Calculated properties

Q: What does TPSS give for B4 C4 Ca1 Sr1 (I422) (remark: doubtful: it includes the strain energy of another functional's geometry)?
A: The energy of mixing from CaB2C2 and SrB2C2 in the I4/mcm structure is 11.59 meV/atom.

Task: estimate the DFT-LDA result for Bi1 La1 Na2 S3 Se1 (Pm) (remark: doubtful: it includes the strain energy of another functional's geometry).
Answer: energy of formation -1.33 eV per atom

Task: estimate the PET-OMAD-S (machine-learned potential) result for Ir3 Na3 S1 Se5 (Cm).
Answer: bulk modulus 60 GPa

Task: estimate the optB86b-vdW result for Cu3 Ge1 Mg3 (R$\bar{3}$m).
Answer: density of states within about 0.2 eV of the Fermi level 0.338 states/eV per atom

Task: estimate the B1WC result for Ba4 O1 P2 (Cmce).
Answer: volume 30.5 Å³ per atom

Q: What does DFT (PBEsol) give for Ge1 Ni1 Pt1 Si1 (Pmn2$_{1}$)?
A: The density of states within about 0.2 eV of the Fermi level is 0.287 states/eV per atom, the shear modulus (Hill average) is 71.59 GPa, the Young's modulus (Hill average) is 188.3 GPa, the Poisson's ratio (Hill average) is 0.315, the longitudinal speed of sound in a polycrystal is 5.044 km/s and the transverse speed of sound in a polycrystal is 2.619 km/s.

Task: estimate the rVV10 result for Ag1 Cl12 Nb2 (P$\bar{1}$).
Answer: bulk modulus 19 GPa

Q: What does r²SCAN+rVV10 give for Ag2 Cu3 Ni1 (P2/m)?
A: The energy of formation is 0.15 eV per atom.

Task: estimate the DFT (PBEsol) result for CrB-type SrSi.
Answer: density of states within about 0.2 eV of the Fermi level 0.397 states/eV per atom

Q: What does r2SCAN meta-GGA give for Ge2 Hf1 O8 Zr1 (I$\bar{4}$m2)?
A: The mean electron mass is 0.53 electron masses.

Task: estimate the r2SCAN meta-GGA result for N1 P3 Pt2 (P2$_{1}$) (uniaxially strained by -1.5% along [010]) (remark: without LO-TO splitting).
Answer: top optical phonon 723 cm⁻¹

Task: estimate the r2SCAN meta-GGA result for Be1 Cd3 O4 (I$\bar{4}$2m).
Answer: energy of formation -1.56 eV per atom

Q: What does DFT (PBEsol) give for Al4 As7 In3 (R3m)?
A: The bulk modulus is 64 GPa.

Q: What does r2SCAN meta-GGA give for C1 La2 N2 O2 (P$\bar{3}$m1)?
A: The energy of formation is -2.35 eV per atom.

Q: What does HSE06 hybrid DFT give for Ag1 Pt1 Sc1 Zn1 (F$\bar{4}$3m)?
A: The calculated band gap is 0.00 eV.

Task: estimate the SevenNet-0 (machine-learned potential) result for Cd1 F6 Sr1 Zn1 (P312).
Answer: volume 16.0 Å³ per atom